Calculated properties

Within r²SCAN, a neutral Ba vacancy (4-fold site) in Ba2Ag [P31m] (27-atom cell, Ba-rich) (remark: doubtful: it includes the strain energy of another functional's geometry) is found to have a formation energy of 0.2 eV.

Within r²SCAN+rVV10, orthorhombic ScTaCo$_2$Bi$_2$ [Pmn2$_1$, #31] is found to have a theoretical band gap of 0.9 eV.

Within HSE, the (11-20) surface of CaZnAsH [R-3m] (10.2 Å film) is found to have a surface energy of 0.7 J/m2.

Within PBEsol+SOC, orthorhombic Hg$_2$ZnS$_3$(1 0 0) surface [Cmc2$_1$, #36] (6.0-Å-thick slab) is found to have an electron affinity of 4.3 eV.

Within r²SCAN, an As dopant on an O site ($\mathrm{As_{O}}$) in TiO$_2$-II (site fraction 1/32) (remark: doubtful: a label or description may not fit the structure that was computed) is found to have a mean distance from the doped site to its 3 nearest neighbours of 2.253 Å.

tetragonal NaMg$_2$InSe$_4$(1 0 0) surface [I-42m, #121] (12.5-Å-thick slab) was studied in BEEF-vdW, where its electron affinity equals 4.5 eV.

A (10-10)-oriented film of TaCrGe (with a thickness of about 12 Å, orientation given in the ordered crystal's own axes) was studied in GGA-PBEsol, where its lattice constant a equals 3.301 Å, its lattice constant b equals 6.694 Å, its mean distance to the nearest neighbour equals 2.491 Å and its height between the outermost atoms equals 10.17 Å.

Within optPBE-vdW, a Cl dopant on an O site ($\mathrm{Cl_{O}}$) (6-fold site) in tetragonal Sr$_6$NbO$_8$ [I4/mmm, #139] (site fraction 1/16) is found to have a substitution energy of 4.4 eV.

monoclinic Cd$_3$Zn$_3$S$_4$Se$_2$(1 0 0) surface [C2, #5] (12.1-Å-thick slab) was studied in rev-vdW-DF2, where its ionization potential equals 6.0 eV.

monoclinic Rh$_8$CoNi [P2/m, #10] was studied in optB88-vdW, where its magnetic moment equals 0.3 μB/atom.

Within rVV10, a (001)-oriented film of RbNaMgO$_2$ (with a thickness of about 9 Å, orientation given in the ordered crystal's own axes) is found to have an electron affinity of 2.1 eV.

Mg3ZnAg2F10 [Cm] was studied in GGA-PBEsol, where its theoretical band gap equals 1.8 eV.

Within r²SCAN, the (0001) surface of Rh2NiAl4 [R-3m] (20.0 Å film) is found to have a density of states within about 0.2 eV of the Fermi level of 0.313 states/eV per atom.

Within r²SCAN+D3(BJ)-ATM, the (010) surface of Ag2GeSbS4 [Pmn21] (12.0 Å film) (remark: doubtful) is found to have a work function of 4.8 eV.

cubic TiVRuSn(1 1 0) surface [F-43m, #216] (6.7-Å-thick slab) was studied in vdW-DF-cx, where its magnetic moment equals 0.7 μB/atom.

Within GGA-PBEsol, tetragonal TaRh$_2$ [I4$_1$/amd, #141] is found to have a formation energy of -0.6 eV/atom.

Within HSE, a neutral Cu vacancy in Cu2MoTe4 [I-4] (35-atom cell) is found to have a theoretical widest gap near the Fermi level of 0.703 eV and a theoretical gap between filled and empty levels of 0.000 eV.

Within r²SCAN, tetragonal Ta$_7$W [P-4m2, #115] is found to have a density of 16.52 g/cm³, a mean distance to the nearest neighbour of 2.700 Å, a lattice constant a of 5.287 Å, a lattice constant c of 5.217 Å, a mean distance from W to its 12 nearest neighbours of 3.031 Å and a mean distance from Ta to its 12 nearest neighbours of 3.003 Å.

Within r²SCAN+rVV10, triclinic LiC$_2$HO$_2$(0 1 0) surface [P-1, #2] (9.4-Å-thick slab) is found to have an ionization potential of 6.6 eV.

The (100) surface of Ta2WB2 [P4/mbm] (12.1 Å film) was studied in AM05, where its work function equals 3.8 eV.

Within MS0, Pb substituting for Ge in Ti2TaGe [P4/mmm] (1 in 8) is found to have a density of states within about 0.4 eV of the Fermi level of 0.794 states/eV per atom.

The (110) surface of ScHfCuGa [F-43m] (9.2 Å film) was studied in HSE, where its density of states within about 0.2 eV of the Fermi level equals 0.355 states/eV per atom, its spin polarisation near the Fermi level equals 8.62 % and its largest spin moment on one atom equals 0.379 μB.

Within GGA-PBEsol, HfCoNiIn [F-43m] is found to have an elastic constant C12 of 141.5 GPa, an elastic constant C44 of 88.48 GPa, a largest spin moment on one atom of 0.245 μB, a Poisson's ratio (Hill average) of 0.332, a longitudinal speed of sound in a polycrystal of 4.659 km/s and a transverse speed of sound in a polycrystal of 2.336 km/s.

The (101) surface of YHf2Rh3 [P4/mmm] (9.2 Å film) was studied in r²SCAN, where its mean distance to the nearest neighbour equals 2.681 Å, its distance between the film's outermost nuclei equals 7.832 Å and its shortest distance between two atoms equals 2.565 Å.

monoclinic Sr$_4$Mg$_3$Zn$_2$(1 1 0) surface [C2/m, #12] (17.0-Å-thick slab) was studied in r²SCAN+rVV10, where its surface energy equals 0.8 J/m2.

A Mg dopant on a Cu site ($\mathrm{Mg_{Cu}}$) in L12 AuCu$_3$ (site fraction 1/24) was studied in r²SCAN+rVV10 (remark: doubtful), where its density of states within about 0.4 eV of the Fermi level equals 0.290 states/eV per atom.

Within r²SCAN+D3(BJ)-ATM+SOC, Cd substituting for Ga (site 2 of 4) in Ga4Te3S [P-3m1] (1 in 24) (remark: doubtful: it includes the strain energy of another functional's geometry) is found to have a substitution energy of 0.9 eV.

Within SG4, the (100) surface of Ag2TeS [Cmc21] (6.7 Å film) is found to have an ionization potential of 4.6 eV.

A P dopant on a Sb site ($\mathrm{P_{Sb}}$) in tetragonal Cu$_3$SbSe$_4$ [I-42m, #121] (site fraction 1/4) was studied in r²SCAN, where its lattice constant a equals 5.619 Å, its lattice constant c equals 11.19 Å, its mean distance from the doped site to its 4 nearest neighbours equals 2.329 Å and its change in volume per atom equals -2.439 %.

The (100) surface of BaMg2Ga6 [Immm] (4.3 Å film) was studied in HSE (remark: doubtful: it includes the strain energy of another functional's geometry), where its surface energy equals 0.7 J/m2.

Within LDA, the neutral Ti vacancy ($\mathrm{V_{Ti}}$) in a sheet of ordered Zr$_{0.25}$Ti$_{0.75}$Se$_2$ (36-atom supercell) (remark: doubtful: the moment doesn't fit the electron count, so bands are partly filled on this k-mesh) is found to have a net spin moment of the cell of 1.5 μB and a largest spin moment on one atom of 0.458 μB.

tetragonal NiSe(1 0 1) surface [P4$_2$/mnm, #136] (9.3-Å-thick slab) was studied in HSE, where its work function equals 5.3 eV.